First-principles data

ωB97X-D3(BJ) gives the product complex of the gas-phase ligand exchange Ir(acac)(cod) + AlH3 → IrH(cod) + AlH2(acac) (singlet; acac: acetylacetonate, cod: 1,5-cyclooctadiene) a Al-O distance (bond that the reaction forms) of 1.86 Å and a Al-O Mayer bond order (bond that the reaction forms) of 1.38.
HSE06-D3(BJ)//r²SCAN+rVV10 predicts that the reaction O-[C3H9Si]* + MoCl5 → O-MoCl4* + [C3H9Si]Cl at a full inhibitor layer of (dimethylamino)trimethylsilane (bound by SiMe3(NMe2) + H* → SiC3H9* + C2H7N; 2.7 per nm²), less one molecule per cell, on a-WO3 surface (4.1 OH nm⁻²) representing the native oxide of tungsten (1.46 nm² surface unit cell) (remark: not checked against measurements; an unconfirmed saddle; one patch of a glass that a learned potential made) has a transition-state energy (relative to the separated reactants) of 2.21 eV and an activation barrier (from the adsorbed state) of 3.22 eV.
r²SCAN-D4//ωB97X-D3(BJ) predicts that the gas-phase dissociative ionization e⁻ + 1-C6H12 → CH3CH2CH2CHCHCH2 + H⁺ + 2 e⁻ (parent molecule: 1-hexene) has a thermochemical threshold energy at 0 K of 16.87 eV.
B2GP-PLYP-D3(BJ)//ωB97X-D3(BJ) gives gaseous La(iPr-fmd)⁻ (doublet, anion of: (N,N'-diisopropylformamidinato)lanthanum) (remark: spin-contaminated) an electronic energy of the quartet relative to the doublet of 0.42 eV.
r²SCAN+rVV10 predicts that the reaction Ru(chd)(CO)3 → Ru(chd)(CO)2* + CO* (Ru(chd)(CO)3 = tricarbonyl(1,3-cyclohexadiene)ruthenium) at a full inhibitor layer of bis(dimethylamino)dimethylsilane (bound by SiMe2(NMe2)2 → SiC4H12N* + C2H6N*; 1.1 per nm²), less one molecule per cell, on bare TiN(100) (1.78 nm² cell) (remark: not checked against measurements) has a reaction energy (from the separated reactants to the adsorbed products) of -0.56 eV.
scalar-relativistic r²SCAN predicts that a neutral Al atom interacting with a neutral As atom in vacuum (lowest-energy spin-unrestricted solution found) has an expectation value of S² (0.2 Å apart) of 2.00, an expectation value of S² (0.25 Å apart) of 2.00, an expectation value of S² (0.3 Å apart) of 2.00, an expectation value of S² (0.35 Å apart) of 2.00, an expectation value of S² (0.4 Å apart) of 0.00 and an expectation value of S² (0.45 Å apart) of 0.00.
r²SCAN+rVV10 predicts that the reaction Si-H + NH3 → Si-NH2 + H2 of one molecule with one Si-H bond in a-SiN:H with 20 at.% H (Si44N62H26 model) (at one 1.48 Å bond picked for a low transition state, with the attacked Si bonded to H at 1.48, N at 1.72, N at 1.73 and N at 1.75 Å, and the leaving H to 1 Si, in the product) (remark: the glass is a bond-switching model) has a distance from the attacked Si to the molecule's N of 1.71 Å.
PBEsol with a finer k-mesh on r²SCAN+rVV10 geometries gives a shorted capacitor of tetragonal (P4mm) PbTiO3 (001) between RuO2-ended SrRuO3(001) electrodes (17 cation planes thick, ending in PbO, cubic perovskite SrRuO3 strained to fit the film, abrupt single-domain model, with Ba in place of all the outermost cations at its top interface, at the top electrode) (remark: the same calculation in r2SCAN+rVV10 missed its lab check; carriers spilled into the film in r2SCAN+rVV10, so barriers and fields reflect a pinned band edge, not the interface; sensitive to spin; a band edge is near the Fermi level in r2SCAN+rVV10, so carriers may spill into the film; includes any change in the interface's bonding) a change in the electron barrier on polarization switching (pointing away from the electrode minus toward it) of 1.45 eV.
ωB97M-V//r²SCAN+rVV10 predicts that the reaction H* + H* → H2(g) (recombinative desorption) at neighbouring atoms of two dimers in one row (Si-H and Si-H) on H-passivated Si(001)-(2×1) (surface cell area 2.36 nm²) (remark: r2SCAN+rVV10 missed its lab check on barriers) has an activation barrier of 2.84 eV, a reverse barrier (from the adsorbed products) of 0.18 eV and an overall barrier (largest rise from any state to a later one, desorption included) of 2.84 eV.
RPBE//r²SCAN+rVV10 predicts that the reaction O-H* + Si(nPr)Cl3 → O-Si(nPr)Cl2* + HCl (first ligand exchange) on a-SiO2 with 4.1 OH/nm² (surface cell area 1.45 nm²) (remark: r2SCAN+rVV10 missed its lab check on barriers; a higher saddle may lie on the way; one patch of a glass that a learned potential made) has an activation barrier (from the adsorbed state) of 1.02 eV, a transition-state energy (relative to the separated reactants) of 1.44 eV, a reverse barrier (from the adsorbed products) of 1.36 eV and an overall barrier (largest rise from any state to a later one, desorption included) of 1.44 eV.
DFT (r2SCAN) predicts that an O atom (bonded to 2 In and 2 Zn; 3.27 Å from the defect) at interstitial H (charge -1; as H on metal; nearest metals In at 1.9 Å, Zn at 1.9 Å, Zn at 3.0 Å, In at 3.1 Å and In at 3.3 Å) in amorphous InGaZnO_x (In/Ga/Zn molar ratio 5/1/6) (remark: not checked against measurements; a learned potential made the glass; usually not the lowest form at this charge; without the cell's charged background, about 0.2 eV higher per unit of positive charge; with the core hole its sign may differ) has an initial-state O 1s binding-energy shift (relative to its element's mean in the defect-free film) of 0.12 eV and an initial-state O 1s binding-energy shift (relative to the same atom without the defect) of 0.06 eV.
DFT-PBEsol predicts that tetragonal (P42/nmc) HfO2 with In on 6.25% of the cation sites and compensating vacancies on 1.56% of the O sites (clamped to the polar phase's (001) plane at -2% biaxial strain, in its own lowest orientation, one quasi-random Hf30In2O63 cell) (remark: not checked against measurements; the tetragonal cell is distorted, and is tetragonal only on average) has a mean optical permittivity of 5.13.